DFT results

HSE run on BaLa2O2 (#139) finished: electronic DOS in a window of about ±0.4 eV centered on the Fermi energy = 0.688 states/eV per atom
r²SCAN run on Co2AlSi2 (P-3m1) finished: unit-cell edge length a = 3.894 Å, lattice constant c = 4.583 Å, mass density = 5.547 g cm⁻³, average nearest-neighbor distance = 2.270 Å, average distance between Co and its 11 nearest neighbours = 2.453 Å
r²SCAN run on WMoRuRh (#123), (2,2) superlattice finished: volume = 14.7 Å³ per atom
LDA run on ordered Sc0.5In0.5N (#115), (1,1) superlattice finished: heat of formation = -1.05 eV/atom
GGA-PBEsol run on CrCoAl (#107) finished: volume = 11.5 Å³ per atom
r²SCAN run on Sc2TaNbN4 (P3m1), 3 + 3 superlattice finished: heat of formation = -1.77 eV/atom
PET-OMat-S (machine-learned potential) run on Ni2BiSb (#38) finished: heat of formation = -0.01 eV/atom
MACE-MPA-0 (machine-learned potential) run on BaPtGaSnGe (#38), (2,2) superlattice finished: volume = 24.1 Å³ per atom